At the SevenNet-0 (machine-learned potential) level, trigonal Co<sub>3</sub>Re<sub>2</sub>Zn (#164) (remark: doubtful: this method may have relaxed the cell to another structure than the given one; without LO-TO splitting) shows a highest-frequency Γ mode without LO–TO splitting of 259 cm^-1. According to PBEsol, Cu2HfTe3 (C2/m) has a calculated VBM–CBM gap of 0.00 eV. According to TM, tetragonal FeSc<sub>2</sub>Sn<sub>2</sub>Tl<sub>4</sub> (#139) (remark: doubtful: the cell isn't fully relaxed) has an atomic volume of 23.3 Å³/atom. At the r2SCAN level, rhombohedral Cl<sub>6</sub>CsRe (#166) shows a magnetic moment per atom of 0.25 μB/atom. According to HSE06, monoclinic As<sub>3</sub>GaIn<sub>2</sub> (#12) (pressurized to 1 GPa) has a calculated VBM–CBM gap of 0.00 eV. At the r2SCAN level, rhombohedral CsF<sub>6</sub>Tc (#166) (+1.5% isotropic strain within the (0001) plane) shows a strain energy per atom of 0.254 meV per atom and an avg. in-plane stress (+ = tension) of 0.360 GPa. According to HSE06+BSE, tetragonal GaO<sub>3</sub>Sb (#99) has an index of refraction n at a wavelength of 589 nm accounting for electron-hole attraction of 2.634. At the r2SCAN level, trigonal Cr<sub>4</sub>Se<sub>8</sub>Zr (#164) (FM ordering) shows a magnetic moment per atom of 0.89 μB/atom. At the r2SCAN level, orthorhombic Nb<sub>5</sub>Pb (#65) shows an electronic DOS in a window of about ±0.2 eV centered on the Fermi energy of 0.786 states/eV per atom. At the r2SCAN-L level, orthorhombic FeO<sub>4</sub>Zn<sub>3</sub> (#38) (up-up-down magnetic order) shows a magnetic moment per atom of 0.18 μB/atom. According to LDA, tetragonal CuFeGa<sub>2</sub>Ir<sub>2</sub>Ti<sub>2</sub> (#115) (100% unlike-species pairs, P-4m2 ordering) (remark: doubtful) has a spin polarization ratio near the Fermi energy of 10.78 % and a maximum spin magnetic moment on a single atom of 0.249 Bohr magnetons. At the r2SCAN+D3(BJ) level, triclinic C<sub>6</sub>H<sub>11</sub>NO<sub>5</sub> (#1) shows a heat of formation of -0.57 eV per atom.